Calculated properties

crystal  space group  system  method  remark  result
PdCoAl4  R-3m, #166  under 10 GPa pressure  DFT (PBEsol)  -  DOS near E_F (about ±0.2 eV) 0.449 states/eV per atom
Lu4Ti3O12  R-3, #148  -3% equibiaxial strain in (0001)  DFT (r2SCAN)  doubtful  electron effective mass m* 1.99 m0